At the HSE06 hybrid DFT level, B incorporated on the Ga sublattice (BGa) in zincblende AsGa (space group F-43m) (neutral) shows a distance between B and its 4 nearest As neighbours of 2.17 Å and a B–As stretching force constant for the 4 nearest As neighbors of 4.5 eV/Å².